Relaxed structures from a DFT study of MgZnO2 (Pmc21) with H on 3.12% of the O sites (1.3×10²¹ cm⁻³); ordered alloy, periodic array of neutral dopants, site beside 2 Mg and 2 Zn, at the undoped r2SCAN lattice

They can include metastable forms, forms that only their symmetry keeps from distorting, and reference structures, such as a clean host or a free molecule. Many lattices were held, and may come from another functional.

A doped cell (1 H, 16 Mg, 31 O and 16 Zn atoms), relaxed in r2SCAN on the undoped crystal's lattice:
64
Lattice="6.5291 5.614 5.1527 -6.5291 -5.614 5.1527 6.5291 -5.614 -5.1527" pbc="T T T"
Mg 3.263 -6.576 -2.576
Zn 4.863 -3.732 -2.558
Zn 8.161 -3.731 -2.47
O 3.261 -4.714 -1.957
O 6.538 -4.687 -2.016
Zn 1.632 -7.447 -0.001
Mg 0.003 -4.672 0.012
Mg 3.262 -4.672 0.012
Mg 6.521 -4.656 -0.022
Zn 1.632 -1.895 -0.006
Zn 4.895 -1.875 0.009
Zn 8.161 -1.845 0.003
O 8.161 -3.747 0.544
H 1.632 -9.234 0.641
O 0.012 -6.561 0.615
O 3.253 -6.561 0.615
O 1.632 -3.767 0.598
O 4.896 -3.761 0.584
O 0.018 -0.908 0.613
O 3.246 -0.908 0.613
O 6.526 -0.911 0.606
O 9.796 -0.911 0.606
Zn 8.161 -3.75 2.527
Mg -0.013 -6.562 2.59
Mg 3.278 -6.562 2.59
Zn -1.631 -3.743 2.573
Zn 1.632 -3.746 2.589
Zn 4.896 -3.743 2.573
Mg 0.002 -0.969 2.581
Mg 3.262 -0.969 2.581
Mg 6.531 -0.962 2.577
Zn 4.931 1.881 2.595
Zn 8.161 1.865 2.59
O 1.632 -7.473 3.141
O 3.256 0.927 3.137
O -1.644 -7.466 3.172
O -3.285 -4.688 3.2
O -0.008 -4.698 3.189
O 3.272 -4.698 3.189
O 6.549 -4.688 3.2
O -1.635 -1.861 3.163
O 1.632 -1.861 3.171
O 4.899 -1.861 3.163
O 8.161 -1.888 3.193
O 6.533 0.9 3.196
Mg -3.163 -4.706 5.133
Mg 6.428 -4.706 5.133
Zn -1.616 -1.859 5.148
Zn 4.88 -1.859 5.148
Mg 3.272 0.958 5.131
Mg 0.012 -4.649 5.16
Mg 3.253 -4.649 5.16
Zn 1.632 -1.864 5.16
Zn 4.899 3.739 5.161
O 4.898 1.853 5.736
O -1.627 -3.74 5.753
O 1.632 -3.743 5.752
O 4.892 -3.74 5.753
O -0.001 -0.897 5.753
O 3.265 -0.897 5.753
Mg 0.009 -0.95 7.722
Mg 3.256 -0.95 7.722
O -1.621 -1.852 8.324
O 1.632 -1.86 8.316

A doped cell (1 H, 16 Mg, 31 O and 16 Zn atoms), relaxed in r2SCAN on the undoped crystal's lattice:
64
Lattice="6.5291 5.614 5.1527 -6.5291 -5.614 5.1527 6.5291 -5.614 -5.1527" pbc="T T T"
Zn 4.863 -3.716 -2.597
Zn 8.185 -3.721 -2.593
O 3.304 -4.701 -1.968
H 6.529 -4.558 -2.041
Zn 1.623 -7.473 0.008
Mg -0.002 -4.654 0.006
Mg 3.25 -4.66 0.006
Zn 1.637 -1.868 -0.008
Zn 4.892 -1.842 0.01
Zn 8.162 -1.842 0.01
Mg 6.528 -4.639 0.231
O 1.604 -9.378 0.599
O -0.002 -6.523 0.615
O 3.255 -6.527 0.615
O 1.627 -3.744 0.592
O 4.877 -3.738 0.573
O 8.178 -3.737 0.574
O -0.002 -0.887 0.599
O 3.258 -0.909 0.608
O 6.527 -0.91 0.611
O 9.797 -0.909 0.607
Mg -0.001 -1.076 2.525
Mg -3.261 -6.568 2.584
Mg -0.001 -6.551 2.581
Mg 3.257 -6.57 2.584
Zn -1.637 -3.752 2.583
Zn 1.633 -3.752 2.583
Zn 4.863 -3.73 2.585
Zn 8.191 -3.729 2.586
Mg 3.267 -0.957 2.574
Mg 6.527 -0.955 2.582
Mg 9.788 -0.957 2.574
Zn 4.893 1.858 2.585
Zn 8.161 1.858 2.585
O 6.527 -4.706 3.1
O -1.619 -7.49 3.164
O 1.615 -7.492 3.164
O -3.263 -4.7 3.193
O -0.002 -4.688 3.195
O 3.259 -4.702 3.191
O 4.894 -1.858 3.171
O 8.161 -1.857 3.172
O -1.636 -1.846 3.169
O 1.634 -1.847 3.169
O 3.221 0.913 3.184
O 6.527 0.913 3.188
Mg 6.528 -4.658 5.079
Zn 4.888 3.747 5.144
Mg -3.272 -4.656 5.162
Mg 3.268 -4.657 5.159
Mg -0.002 -4.65 5.167
Zn -1.655 -1.877 5.163
Zn 1.652 -1.877 5.165
Zn 4.902 -1.858 5.16
Mg 3.275 0.955 5.158
O -1.642 -3.753 5.75
O 1.639 -3.754 5.749
O 4.921 -3.764 5.75
O -0.002 -0.917 5.727
O 4.898 1.87 5.745
O 3.27 -0.911 5.768
Mg -0.002 -0.993 7.717
O -1.641 -1.868 8.312
O 1.637 -1.867 8.311
